DFT results

We ran LDA on a ThCr2Si2-type Co2SrP2(1 0 1) slab (7.1 Å thick) and found that its electronic density of states near the Fermi level (within about 0.2 eV) is 0.538 states/eV per atom.

We ran LDA on the (111) surface of L12 PtNi3 (Pm-3m) (4.2 Å film) and found that its electronic density of states near the Fermi level (within about 0.2 eV) is 2.010 states/eV per atom, its DOS spin polarization near EF is -75.86 % and its largest on-site spin moment is 0.721 μ_B.

We ran PBEsol on a Ta3Ga2(1 0 0) slab (P4/mbm) (13.7 Å thick) and found that its electronic density of states near the Fermi level (within about 0.2 eV) is 0.580 states/eV per atom.

When a NiAs-type TiS(10-10) slab (5.6 Å thick) is calculated with PBEsol, the electronic density of states near the Fermi level (within about 0.2 eV) is 0.627 states/eV per atom.

When a FeCo(0 1 0) slab (Cmme) (4.0 Å thick) is calculated with PBE, the electronic density of states near the Fermi level (within about 0.2 eV) is 0.979 states/eV per atom, the DOS spin polarization near EF is -67.29 % and the largest on-site spin moment is 2.743 μ_B.

When the (110) surface of TiAu4 (I4/m) (9.1 Å film) is calculated with WC, the electronic density of states near the Fermi level (within about 0.2 eV) is 0.725 states/eV per atom.

We ran PBEsol on TaYBe2Si2 (P-3m1) and found that its electronic density of states near the Fermi level (within about 0.2 eV) is 0.185 states/eV per atom.

When Cu5Ni (P2/m) is calculated with PBE, the electronic density of states near the Fermi level (within about 0.2 eV) is 0.436 states/eV per atom.